Simulation summary

| Compound | Space group | Method | Enthalpy of formation [eV/atom] |
|---|---|---|---|
| In<sub>4</sub>BiTe<sub>3</sub> | Pm-3m | r2SCAN+rVV10 | -0.3 |
| Ni<sub>5</sub>GeO<sub>10</sub>B<sub>2</sub> | Pnma | r2SCAN+U | -1.8 |
| CuLiGe | P-6m2 | DFT (r2SCAN) | -0.2 |
| Zn<sub>4</sub>CaSe<sub>5</sub> | P3m1 | hybrid DFT (HSE06) | -1.1 |
| YTaB4 | Pbam | DFT (r2SCAN) | -0.7 |
| BiLa<sub>4</sub>Se<sub>3</sub> | R-3m | DFT (r2SCAN) | -2.0 |
| Au<sub>2</sub>ThSi<sub>2</sub> | I4/mmm | DFT (r2SCAN) | -0.6 |
| Ta<sub>4</sub>Ba<sub>5</sub>O<sub>15</sub> | P-3m1 | hybrid DFT (HSE06) | -3.1 |
| ordered Sr<sub>0.5</sub>Ca<sub>0.5</sub>TiO<sub>3</sub> | Pmc2<sub>1</sub> | hybrid DFT (HSE06) | -3.3 |
| Ga<sub>2</sub>InIr<sub>2</sub> | P4/nmm | DFT (r2SCAN) | -0.3 |
| GaNaTe₂ | I4/mcm | r2SCAN+rVV10 | -0.7 |
| Ag<sub>4</sub>SrSi<sub>2</sub> | Cmmm | DFT (r2SCAN) | -0.2 |
| VLi<sub>3</sub>S<sub>4</sub> | P-43m | DFT (r2SCAN) | -1.3 |
| GaSc<sub>2</sub>S | Cmcm | r2SCAN+rVV10 | -1.4 |
| PtHoGe | Pnma | DFT (r2SCAN) | -1.2 |
| Bi<sub>2</sub>Pb<sub>2</sub>Te<sub>4</sub>Se | P-3m1 | HSE06+D3 | -0.4 |